Calculated properties

HSE06@PBE gives AgBiCl₂Se (Cmcm) a calculated band gap E_g of 2.2 eV.